When an isolated neutral Rb–Rb atom pair (lowest-energy state found, with respect to the isolated atoms) is calculated with scalar-relativistic CCSD(T) (remark: not checked against measurements), the interatomic potential at 0.3 Å is 8716.0 eV, the interatomic potential at 0.35 Å is 5884.3 eV, the interatomic potential at 0.4 Å is 4078.4 eV, the interatomic potential at 0.45 Å is 2951.1 eV, the interatomic potential at 0.5 Å is 2205.0 eV and the interatomic potential at 0.6 Å is 1185.9 eV.

We ran ωB97M-V//ωB97X-D3(BJ) on the gas-phase EI fragmentation pathway SeOF + e⁻ → SeO + F⁺ + 2e⁻ (remark: not checked against measurements) and found that its thermodynamic threshold energy at 0 K is 20.85 eV.